optB86b-vdW on r²SCAN geometries predicts that vacancy-assisted Ni migration in ditantalum carbide (Ta2C) (P-3m1) (on Ta's site, paired with a vacancy of Ta) (remark: not checked against measurements) has an impurity–vacancy binding energy (positive if attractive) of 0.81 eV. RPBE on r²SCAN geometries gives vacancy-assisted Ru migration in titanium disilicide (TiSi2) (Fddd) (on Ti's site, paired with a vacancy of Ti, axes a < b < c) (remark: not checked against measurements) an impurity–vacancy binding energy (positive if attractive) of 0.36 eV. optB86b-vdW on r²SCAN geometries predicts that vacancy-assisted Ru migration in hafnium(III) nitride (HfN) (Fm-3m) (on N's site, paired with a vacancy of N) (remark: not checked against measurements) has an impurity–vacancy binding energy (positive if attractive) of 0.02 eV. r2SCAN meta-GGA gives vacancy-assisted Au migration in dititanium nitride (Ti2N) (P42/mnm) (on Ti's site, paired with a vacancy of Ti) (remark: not checked against measurements; the host rearranges differently round the pair and the lone vacancy) an impurity–vacancy binding energy (positive if attractive) of 1.57 eV. PBEsol on r²SCAN geometries predicts that vacancy-assisted W migration in titanium carbosilicide (Ti3SiC2) (P63/mmc) (on Si's site, paired with a vacancy of Si) (remark: not checked against measurements) has an impurity–vacancy binding energy (positive if attractive) of 0.02 eV. optB86b-vdW on r²SCAN geometries gives vacancy-assisted Li migration in nickel monosilicide (NiSi) (Pnma) (on Si's site, paired with a vacancy of Si, axes b < a < c) (remark: not checked against measurements) an impurity–vacancy binding energy (positive if attractive) of -0.13 eV. optB86b-vdW on r²SCAN geometries gives vacancy-assisted W migration in zirconium(III) nitride (ZrN) (Fm-3m) (on Zr's site, paired with a vacancy of Zr) (remark: not checked against measurements) an impurity–vacancy binding energy (positive if attractive) of 0.22 eV. r2SCAN meta-GGA predicts that vacancy-assisted Ru migration in molybdenum mononitride (MoN) (Pnma) (on Mo's site, paired with a vacancy of Mo, axes b < c < a) (remark: not checked against measurements; the perfect host can distort, which makes this less sure) has an impurity–vacancy binding energy (positive if attractive) of 0.22 eV. r2SCAN meta-GGA predicts that vacancy-assisted Sn migration in nickel monoaluminide (NiAl) (Pm-3m) (on Al's site, paired with a vacancy of Al) (remark: not checked against measurements) has an impurity–vacancy binding energy (positive if attractive) of 0.55 eV. PBEsol on r²SCAN geometries gives vacancy-assisted Cu migration in tantalum diboride (TaB2) (P6/mmm) (on Ta's site, paired with a vacancy of Ta) (remark: not checked against measurements) an impurity–vacancy binding energy (positive if attractive) of 0.10 eV. RPBE on r²SCAN geometries gives vacancy-assisted Ti migration in moly disilicide (MoSi2) (I4/mmm) (on Mo's site, paired with a vacancy of Mo) (remark: not checked against measurements; may not be converged with the cell's size; a structure wasn't relaxed in its final electronic state) an impurity–vacancy binding energy (positive if attractive) of 0.05 eV. PBEsol on r²SCAN geometries predicts that vacancy-assisted Ni migration in tantalum(IV) carbide (TaC) (Fm-3m) (on C's site, paired with a vacancy of C) (remark: not checked against measurements) has an impurity–vacancy binding energy (positive if attractive) of 0.08 eV.